Calculated properties

Co2RhIr (space group I-4m2) was studied in r²SCAN, where its states at the Fermi level equals 1.14 per eV per atom.

Within r2SCAN+U+rVV10, Ti₇Br₁₆ (space group #14) is found to have an electrons per atom (filled shells, Ti 3d) of 2.6, a band centre from the valence band top (filled shells, Ti 3d) of -1.85 eV, an electrons per atom (filled shells, Br 4p) of 5.4 and a band centre from the valence band top (filled shells, Br 4p) of -3.83 eV.

Within r²SCAN, YGa2Bi (space group P4/mmm) is found to have a field gradient Vzz (Bi) of 31.3 ×10²¹ V/m², a field gradient's asymmetry (Bi) of 0.00, a quadrupole coupling size (Bi) of 319 MHz and a highest NQR line (Bi) of 53.2 MHz.

Na₃TlY₂O₆ (space group #12) was studied in r²SCAN, where its electron effective mass equals 0.55 electron masses.

MgNi₆Al₃ (space group #11) was studied in r²SCAN, where its resistivity times mean free path along worst axis equals 23.5 ×10⁻¹⁶ Ω m².

HfNb2Fe9 (space group R-3m) was studied in r²SCAN, where its electrons per atom (filled shells, Hf 5d) equals 3.1, its band centre from the Fermi level (filled shells, Hf 5d) equals -2.59 eV, its electrons per atom (filled shells, Nb 4d) equals 4.3, its band centre from the Fermi level (filled shells, Nb 4d) equals -2.63 eV, its electrons per atom (filled shells, Fe 3d) equals 6.8 and its band centre from the Fermi level (filled shells, Fe 3d) equals -2.67 eV.

Within HSE, TlCu₂TeCl₈ (space group #2) is found to have a calculated band gap of 0.71 eV.

Within r2SCAN+rVV10 shifted to the HSE06 gap, LaTeI (space group #59) is found to have a refractive index at long wavelengths of 2.41, an electronic permittivity of 5.79, a refractive index at 589 nm of 2.66, a birefringence at long wavelengths of 0.198, a birefringence at 589 nm of 0.347 and an onset of direct absorption at 1 per μm of 2.87 eV.

Within r²SCAN, Cs₂TlIn₃F₁₂ (space group #166) is found to have a r2SCAN gap without the coupling of 4.41 eV.

Zr₅Pb₃O (space group #193) was studied in r²SCAN, where its states at Fermi level with spin-orbit coupling equals 0.59 per eV per atom.

Within r²SCAN, Ag₄Au₅In (space group #123) is found to have a mean Bader basin volume (Ag) of 16.0 Å³, a mean Bader basin volume (Au) of 20.1 Å³ and a mean Bader basin volume (In) of 16.1 Å³.

ScAlSe₃ (space group #62) was studied in r2SCAN+rVV10, where its field gradient Vzz (Sc) equals 1.07 ×10²¹ V/m², its field gradient's asymmetry (Sc) equals 0.15, its quadrupole coupling size (Sc) equals 5.70 MHz, its highest NQR line (Sc) equals 1.22 MHz, its field gradient Vzz (Al) equals -0.47 ×10²¹ V/m² and its field gradient's asymmetry (Al) equals 0.76.

Ba₂SbO₂Se₂ (space group #139) was studied in r²SCAN, where its volume equals 23.2 Å³ per atom.

BaSr₄Ca₈ (space group #12) was studied in r²SCAN, where its elastic constant (C44) equals 11.2 GPa, its elastic constant (C55) equals 6.1 GPa, its elastic constant (C66) equals 12.1 GPa, its elastic constant (C15) equals 5.0 GPa, its elastic constant (C25) equals -0.4 GPa and its elastic constant (C35) equals -4.2 GPa.

Within r2SCAN+rVV10, CsLuSe₂ (space group #166) is found to have a formation energy of -1.97 eV per atom.

Within r2SCAN+rVV10, BaErAgTe₃ (space group #63) is found to have a hole mass (along a) of 0.24 m_e, a hole mass (along c) of 0.65 m_e and a hole mass (along b) of 0.77 m_e.

FrIn₃ (space group #119) was studied in r²SCAN, where its formation energy equals -0.25 eV per atom.

Within r2SCAN+rVV10, C₁₆H₁₆O₆ (space group #2) is found to have an electron mass (at 18° from [10−1]) of 2.5 m_e, an electron mass (at 20° from a) of 6.7 m_e and an electron mass (at 15° from the normal to the ac plane) of 17 m_e.

Within r2SCAN+rVV10, NbBr₃F₆ (space group #2) is found to have a mean Bader charge (Nb) of 3.15 e, a mean Bader charge (Br) of 0.28 e and a mean Bader charge (F) of -0.67 e.

Within r²SCAN, Ti₃Co₂Pd₂As₄ (space group #6) is found to have a resistivity times mean free path along worst axis of 53.3 ×10⁻¹⁶ Ω m² and a spin polarisation of current of -13 %.

Within r2SCAN+rVV10, MnCr₄Te₈ (space group #166) is found to have a bulk modulus of 42 GPa.

InCrBr₃ (space group #14) was studied in r2SCAN+U+rVV10, where its field gradient Vzz (In) equals -3.13 ×10²¹ V/m², its field gradient's asymmetry (In) equals 0.35, its quadrupole coupling size (In) equals 58.4 MHz, its highest NQR line (In) equals 9.64 MHz, its field gradient Vzz (Cr) equals -5.71 ×10²¹ V/m² and its field gradient's asymmetry (Cr) equals 0.02.

Within r²SCAN, Sc6SnAs3P2 (space group C2/m) is found to have a states at the Fermi level of 0.22 per eV per atom.

Ba(NH3)(BH4)2 (space group Pnma) was studied in r²SCAN, where its quadrupole coupling size (N) equals 3.61 MHz and its highest NQR line (N) equals 2.73 MHz.

HgInSBr (space group #156) was studied in HSE, where its calculated band gap equals 1.97 eV.

Within r²SCAN, TiGeSi (space group #43) is found to have a plasma frequency of 5.15 eV, a rms Fermi velocity of 6.41 ×10⁵ m/s, a resistivity times mean free path of 12.9 ×10⁻¹⁶ Ω m², a lowest plasma frequency of 4.97 eV, a highest plasma frequency of 5.30 eV and a resistivity times mean free path along best axis of 11.3 ×10⁻¹⁶ Ω m².

Within r2SCAN+rVV10, FrGdS₄ (space group #125) is found to have a nearest neighbours (S–S) of 2.10 Å, a nearest neighbours (Gd–S) of 2.87 Å and a nearest neighbours (Fr–S) of 3.63 Å.

Within r²SCAN, ScPd2Cu (space group P4/mmm) is found to have an electrons per atom (filled shells, Sc 3d) of 1.8, a band centre from the Fermi level (filled shells, Sc 3d) of -3.69 eV, an electrons per atom (filled shells, Pd 4d) of 9.3, a band centre from the Fermi level (filled shells, Pd 4d) of -4.16 eV, an electrons per atom (filled shells, Cu 3d) of 9.7 and a band centre from the Fermi level (filled shells, Cu 3d) of -3.52 eV.

Within r2SCAN+U, Sr₂CeTaO₆ (space group #14) is found to have a volume of 14.9 Å³ per atom.

Fr₂GeAs₂ (space group #72) was studied in r2SCAN+rVV10, where its volume equals 37.7 Å³ per atom.

Within r²SCAN, CeAcPa2O8 (space group I-4m2) is found to have a formation energy of -3.91 eV per atom.

Sc₃Rh₃Ge₂Si (space group #189) was studied in r²SCAN, where its calculated band gap equals 0.00 eV.